Simulation summary

Q: What does HSE06 give for Co on Sn's site in alpha-SnO (space group P4/nmm)?
A: The minimum Co–O interatomic distance in charge state 0 is 2.00 Å and the off-center displacement of Co (charge state 0) is 0.55 Å.

Task: estimate the r2SCAN result for Co on Zr's site in HfZrO4 (space group Cmmm).
Answer: minimum Co–O interatomic distance in charge state -3 2.14 Å and off-center displacement of Co (charge state -3) 0.00 Å

Task: estimate the HSE06 result for the cobalt interstitial (Co$_{\mathrm{i}}$) in bromellite (beryllium oxide).
Answer: minimum Co–O interatomic distance in charge state +3 1.84 Å, minimum Co–O interatomic distance in charge state +1 1.91 Å, minimum Co–O interatomic distance in charge state 0 1.81 Å, minimum Co–Be interatomic distance in charge state -1 1.78 Å, minimum Co–O interatomic distance in charge state -2 1.82 Å and minimum Co–Be interatomic distance in charge state -3 1.83 Å

Task: estimate the r2SCAN result for interstitial Co in bixbyite In2O3 (space group Ia-3).
Answer: minimum Co–O interatomic distance in charge state +4 1.92 Å, minimum Co–O interatomic distance in charge state +3 1.98 Å, minimum Co–O interatomic distance in charge state +2 2.12 Å and minimum Co–O interatomic distance in charge state +1 2.12 Å

Task: estimate the DD-RSH-CAM result for the cobalt interstitial (Co$_{\mathrm{i}}$) in tetragonal perovskite barium titanate (remark: the perfect host is probably unstable at 0 K; this charge state isn't settled).
Answer: minimum Co–O interatomic distance in charge state +5 1.80 Å, minimum Co–O interatomic distance in charge state +3 1.80 Å, minimum Co–O interatomic distance in charge state +2 1.94 Å and minimum Co–O interatomic distance in charge state +1 1.94 Å

Task: estimate the DD-RSH-CAM result for the cobalt interstitial (Co$_{\mathrm{i}}$) in tetragonal zirconia.
Answer: minimum Co–O interatomic distance in charge state +7 1.74 Å, minimum Co–O interatomic distance in charge state +6 1.79 Å, minimum Co–O interatomic distance in charge state +5 1.83 Å, minimum Co–O interatomic distance in charge state +3 1.86 Å, minimum Co–O interatomic distance in charge state +2 2.00 Å and minimum Co–O interatomic distance in charge state +1 2.07 Å

Task: estimate the r2SCAN result for cobalt substituting for silicon (CoSi) in sinoite (disilicon dinitride oxide).
Answer: minimum Co–O interatomic distance in charge state -2 1.86 Å and off-center displacement of Co (charge state -2) 0.13 Å

Task: estimate the DD-RSH-CAM result for the cobalt interstitial (Co$_{\mathrm{i}}$) in o-hafnium oxide (space group Pca2$_1$) (remark: this charge state isn't settled).
Answer: minimum Co–O interatomic distance in charge state -1 2.07 Å